We ran HSE06 ΔSCF on r2SCAN+rVV10 geometries on a surface Zr atom (bonded to 6 O, and to N of the adsorbate; 1.5 Å below the adsorbate-free surface's top heavy atom) beside intact adsorbed SiMe2(NMe2)2 on hydroxylated monoclinic ZrO2(-111), with 4.5 bridging OH per nm² (coverage 0.75 per nm²) (remark: its lab check passed, but had no case like this; a bond of the surface opens; less sure for a transition metal in a compound) and found that its EB(Zr 3d5/2) − EB(substrate Zr 3d5/2) is -0.15 eV.